DFT results

Cd2 Hg1 Te3 (space group Cc, no. 9) by PBEsol → atomic volume 34.3 Å3/atom